DFT results

Al3AsGaP3 (space group Amm2), neutral arsenic-on-aluminum antisite defect (next to 4 P), 32-atom host supercell, chemical potentials taken from the elemental phases
functional: PBEsol
energy of formation: 2.56 eV

PtTa (space group P4/mmm), (101) slab, 13.8 Å thin film
functional: HSE06
WF: 4.90 eV

Al7Cu2Hf3 (space group C2/m), silver incorporated on the copper sublattice, on 1 of 6 sublattice sites
functional: HSE06
substitution energy: 0.70 eV

AsSb3Se6 (space group P21/m), two-dimensional (2D) nanosheet, thickness of 2 layers
functional: rVV10
VBM depth below vacuum: 5.02 eV

CaYRh2 (space group P4/mmm), (110) surface, 9.5 Å film
functional: HSE03
WF: 3.24 eV

FrO4Rb (space group C2/m), chlorine incorporated on the oxygen sublattice (site 1 of 2), on 1 of 16 sublattice sites
functional: MN15-L
density of states N(E) averaged over approximately EF ± 0.4 eV: 1.255 states/eV per atom

C2N2NbTi3 (space group Pm), tantalum incorporated on the niobium sublattice (next to 4 C and 2 N), on 1 of 4 sublattice sites
functional: r²SCAN
density of states N(E) averaged over approximately EF ± 0.4 eV: 0.346 states/eV per atom

AlRuZr (space group P-62m)
functional: PBEsol
min. optical phonon freq. at Γ (imag. as negative): 120.5 cm⁻¹

B2CNiRhY (space group I-4m2)
functional: MACE-MPA-0 (machine-learned potential)
remark: without LO-TO splitting
top zone-centre optical mode: 1174 cm⁻¹

CaPbS4Sr2 (space group P2/m), neutral calcium-on-strontium antisite defect (site 1 of 2), calculated in a cell of 32 atoms
functional: HSE06
computed largest energy gap near the Fermi level: 3.141 eV
computed electronic gap between occupied and empty levels: 3.141 eV

SrAg2Te2 (space group P-3m1), neutral Ag vacancy, 45-atom cell
functional: HSE06
computed largest energy gap near the Fermi level: 1.846 eV
computed electronic gap between occupied and empty levels: 0.000 eV

Ge2Si (space group Pmm2), neutral silicon-on-germanium antisite defect (site 8 of 8), Si-rich limit, 48-atom supercell
functional: LDA
remark: doubtful: it includes the strain energy of another functional's geometry
energy of formation: 0.08 eV

In2PSb (space group P1), neutral phosphorus-on-antimony antisite defect (site 2 of 2), 36-atom host supercell, chemical potentials taken from the elemental phases
functional: r²SCAN
energy of formation: -0.09 eV

Br3CsK2 (space group I4/mmm)
functional: PBEsol
stiffness matrix element C44: 3.95 GPa
Poisson's ratio (Hill): 0.291
polycrystalline longitudinal elastic wave velocity vl: 2.691 km s⁻¹
polycrystalline shear wave velocity: 1.462 km s⁻¹
Debye temperature derived from elastic moduli: 142.4 K

AlGeTe3 (space group P-31m), two-dimensional (2D) nanosheet, thickness of 2 layers
functional: HISS
computed E_gap: 2.11 eV

HfP2Sr (space group R3m)
functional: SCAN+rVV10
density of states N(E) averaged over approximately EF ± 0.2 eV: 0.124 states/eV per atom

O5Ta2 (space group Cmmm), indium incorporated on the tantalum sublattice, on 1 of 12 sublattice sites
functional: r²SCAN
computed largest energy gap near the Fermi level: 2.933 eV
computed electronic gap between occupied and empty levels: 0.000 eV
experiment: undoped O5Ta2 (phase not stated): band gap = 4.0 eV (approximate)

AlCu2Pt (space group F-43m)
functional: EAM (force field)
average volume per atom: 12.8 Å³/atom

Al2O3S3Si2 (space group P1)
functional: PBEsol
formation energy: -1.70 eV atom⁻¹

K2O4PtRb (space group I-4m2)
functional: WC
remark: doubtful: it includes the strain energy of another functional's geometry
formation energy: -1.16 eV atom⁻¹

AlSnTi2 (space group P4/mmm)
functional: HSEsol
density of states N(E) averaged over approximately EF ± 0.4 eV: 0.467 states/eV per atom

Sc4Ta2B3C (space group P1)
functional: HSE06
average volume per atom: 15.8 Å³/atom

FLaO3Se (space group P21/m), (010) slab, 3.7 Å thin film
functional: HSE06
computed direct gap Eg,dir: 5.380 eV

Hf2O9Pb3Sn (space group P3m1)
functional: AM05
computed largest energy gap near the Fermi level: 3.077 eV
computed electronic gap between occupied and empty levels: 3.077 eV